{"formula": "V4AuC2S", "sg": "P-6m2", "case": "neutral S vacancy, 32-atom cell", "xc": "DFT (PBEsol)", "density of states within about 0.4 eV of the Fermi level [states/eV per atom]": 0.662}
{"formula": "Sc4AgZn5", "sg": "P4/mmm", "case": "neutral Sc-on-Zn antisite (site 3 of 3), 40-atom cell", "xc": "DFT (PBEsol)", "density of states within about 0.4 eV of the Fermi level [states/eV per atom]": 0.803}
{"formula": "Ti3Pt", "sg": "Pm-3n", "xc": "HSE03", "density of states within about 0.4 eV of the Fermi level [states/eV per atom]": 0.957, "shear modulus (Hill average) [GPa]": 51.22, "Young's modulus (Hill average) [GPa]": 139.9, "elastic constant C11 [GPa]": 257.0, "elastic constant C12 [GPa]": 132.2, "elastic constant C44 [GPa]": 44.89}
{"formula": "ZnPt3Ca2Si4", "sg": "C222", "case": "Sb at the Si position (site 1 of 3), substituted fraction x = 1/12", "xc": "DFT (PBEsol)", "density of states within about 0.4 eV of the Fermi level [states/eV per atom]": 0.388}
{"formula": "TiCu6Al6", "sg": "C2/m", "case": "Zn substituting for Al (site 2 of 3), 1 in 12", "xc": "HSE06 hybrid DFT", "density of states within about 0.4 eV of the Fermi level [states/eV per atom]": 0.264}
{"formula": "Pt2MoW", "sg": "P4/mmm", "case": "Au at the Pt position, substituted fraction x = 1/16", "xc": "vdW-DF2", "density of states within about 0.4 eV of the Fermi level [states/eV per atom]": 0.802}
{"formula": "Bi3Sn3Cu5Au", "sg": "P3m1", "case": "neutral Cu vacancy defect (site 4 of 5), periodic cell with 36 atoms", "xc": "r2SCAN meta-GGA", "density of states within about 0.4 eV of the Fermi level [states/eV per atom]": 0.389}
{"formula": "NiPdSb", "sg": "F-43m", "case": "Ge at the Sb position, substituted fraction x = 1/8", "xc": "BEEF-vdW", "density of states within about 0.4 eV of the Fermi level [states/eV per atom]": 0.725}
{"formula": "PdCu2Au2", "sg": "C2/m", "xc": "rMS-RPBEl", "density of states within about 0.4 eV of the Fermi level [states/eV per atom]": 0.341}
{"formula": "Pt3Fe", "sg": "P63/mmc", "measured": "Pt3Fe (Pm-3m): ordered moment = 3.3 μB (for Fe)", "xc": "r2SCAN meta-GGA", "density of states within about 0.4 eV of the Fermi level [states/eV per atom]": 0.728, "largest spin moment on one atom [μB]": 3.574}
{"formula": "MgNbPd6", "sg": "P4/mmm", "xc": "r2SCAN meta-GGA", "density of states within about 0.4 eV of the Fermi level [states/eV per atom]": 0.487}
{"formula": "Ta2Hf3S2Se8", "sg": "Cm", "case": "neutral Hf vacancy defect (site 3 of 3), periodic cell with 30 atoms", "xc": "rev-vdW-DF2", "density of states within about 0.4 eV of the Fermi level [states/eV per atom]": 0.257}
{"formula": "Ni3Rh3Nb2", "sg": "Pmmm", "xc": "vdW-DF3-opt2", "density of states within about 0.4 eV of the Fermi level [states/eV per atom]": 0.635}
{"formula": "Pd4AuAl", "sg": "C2/m", "xc": "r2SCAN+SOC", "density of states within about 0.4 eV of the Fermi level [states/eV per atom]": 0.505}
{"formula": "NiNa2KO2", "sg": "I4/mmm", "case": "Mn at the Ni position, substituted fraction x = 1/5", "xc": "optB88-vdW", "density of states within about 0.4 eV of the Fermi level [states/eV per atom]": 0.391, "spin polarisation near the Fermi level [%]": -93.14, "net spin moment of the cell [μB]": 7.998, "largest spin moment on one atom [μB]": 3.678}
{"formula": "Al6IrSi2", "sg": "P31m", "case": "Ag at the Ir position, substituted fraction x = 1/6", "xc": "HISS", "remark": "doubtful", "density of states within about 0.4 eV of the Fermi level [states/eV per atom]": 0.208}